{"compound": "PbHf2O2", "space_group": "I4/mmm", "system": "(102) surface", "method": "r2SCAN", "work function [eV]": 3.5}